1. splitting of surface-bound SiH4 into surface-bound SiH3 and one hydrogen adatom on the Si termination of C54-TiSi2(111) precovered with N(CH3)2 at an areal density of 3.7 nm⁻², 1.36 nm² cell: optB88-vdW//rev-vdW-DF2 (remark: the same calculation in rev-vdW-DF2 missed its lab check on clean surfaces' barriers; the barrier may be far too high, as the top wasn't joined to the reactant; any barrier to entering the layer is left out; no saddle, as the path falls straight to the products) energy of the proposed path's top relative to the gas-phase reactant 0.31 eV
2. reaction Si3H8* → SiH3SiH2* + SiH3* on Si-terminated CoSi2(111) whose surface already holds 6.3 CH2CHCH2 per nm², 1.12 nm² cell: RPBE//rev-vdW-DF2 (remark: the surface itself rearranges; the search may have missed a lower arrangement of the layer; no saddle, and the path may rise further) energy of the proposed path's top relative to the gas-phase reactant 3.08 eV